DFT results

## C₃H₆N₆O₅ (No. 14), P = 3 GPa
TM results
remark: doubtful
CBM effective mass: 6.29 mₑ